compound & space group & case & expt. & functional & remark & result \\
\hline
ordered Si$_{0.5}$Ge$_{0.25}$Sn$_{0.25}$ & Cm, No. 8 & - & - & r²SCAN & - & E$_{f}$ 0.10 eV per atom \\
InAl$_{2}$P$_{3}$ (indium aluminum phosphide) & P3m1, No. 156 & free-standing 2D crystal, 1-layer-thick film & - & r²SCAN & doubtful: it includes the strain energy of another functional's geometry & E$_{f}$ 0.21 eV per atom \\
In$_{3}$As$_{2}$Sb (11-20) surface & P3m1, No. 156 & 6.6 Å thick film & - & HSE03 & - & computed E$_{g}$ 0.68 eV \\
IrCoSi$_{2}$ (iridium cobalt silicide) & P2$_{1}$, No. 4 & (001) face, 4.6 Å thick film & - & LDA & - & vacuum work function 4.89 eV \\
beta-silicon nitride (0001) surface & P6$_{3}$/m, No. 176 & 7.3 Å thick film & Si3N4 (amorphous): electron affinity 2.1 eV & PBE+D3(BJ) & - & electron affinity χ 3.81 eV \\
ordered NaSbSe$_{1.75}$S$_{0.25}$ & R3m, No. 160 & - & - & GGA-PBEsol & - & V/N 25.0 Å^3/atom \\
Hg2ZnSTe2 & Imm2 & (010) surface, 6.6 Å film & - & PBE+D3 & - & E$_{vac}$ − E$_{VBM}$ 4.63 eV \\
ordered ZnIn$_{0.5}$Ga$_{0.5}$AlO$_{4}$ & C2/m, No. 12 & - & - & PBE+D3(BJ) & doubtful: it includes the strain energy of another functional's geometry & energy relative to the composition-weighted average of ZnInAlO$_{4}$ and ZnGaAlO$_{4}$ in their Imma forms 6.179 meV per atom \\
ScInAlN$_{3}$ (scandium indium aluminum nitride) & P2$_{1}$/m, No. 11 & - & - & GGA-PBEsol & - & computed E$_{g}$ 1.67 eV \\
intermetallic AgSn$_{2}$ & Fm-3m, No. 225 & - & - & GGA-PBE & - & a 6.794 Å; crystallographic density D$_{x}$ 7.313 g/cm3; mean nearest-neighbour distance 2.942 Å; closest atom–atom distance 2.942 Å \\
PdGa$_{2}$Al$_{2}$Ge (palladium gallium aluminum germanide) & R3m, No. 160 & - & - & PET-OMat-S (machine-learned potential) & - & C44 16.84 GPa \\
ordered AlTe$_{0.5}$Se$_{0.25}$S$_{0.25}$ & Pm, No. 6 & As dopant on a S site (AsS), sublattice concentration 1/4 & - & RPBE & - & total magnetization of the cell 1 Bohr magnetons; maximum spin magnetic moment on a single atom 0.498 Bohr magnetons \\
intermetallic CoCu & C2/m, No. 12 & - & - & PET-OMat-S (machine-learned potential) & - & G$_{VRH}$ 62.63 GPa; polycrystalline Young's modulus (Hill) 167.3 GPa; Voigt-Reuss-Hill Poisson ratio ν$_{VRH}$ 0.336; polycrystalline longitudinal sound velocity 5.315 km/s; isotropic aggregate V$_{S}$ 2.644 km/s; θ$_{D}$ from the mean sound velocity 393.1 K \\
brookite titania (010) surface & - & 9.2 Å thick film & bulk TiO2 (brookite, Pbca): band gap 3.0 eV & HSE & - & computed direct band gap 4.127 eV \\
ordered MgAl$_{1.5}$In$_{0.5}$S$_{4}$ & R-3m, No. 166 & - & - & PET-OMAD-S (machine-learned potential) & - & V/N 19.5 Å^3/atom \\
Al$_{2}$NP & C222, No. 21 & Se dopant on a P site (SeP), (110) biaxial strain ε$_{∥}$ = +0.8% (ordered-cell indexing), 1 of 8 sublattice sites & - & r²SCAN & - & density of states within about 0.4 eV of the Fermi energy 0.057 states/eV per atom \\